DFT results

- stannite-type CuMn₂InSe₄ [I-42m], iron on the manganese site (Fe_Mn), 1 in every 8 substituted: r²SCAN lattice constant a 5.798 Å, lattice constant c 11.67 Å, mean distance from the doped site to its 4 nearest neighbours 2.457 Å, change in volume per atom -0.661 %
- SnGeSi₃ [C2/m], neutral vacant silicon site (Va_Si) (next to 1 Ge and 3 Sn), 30-atom simulation cell: GGA-PBEsol density of states within about 0.4 eV of the Fermi level 0.205 states/eV per atom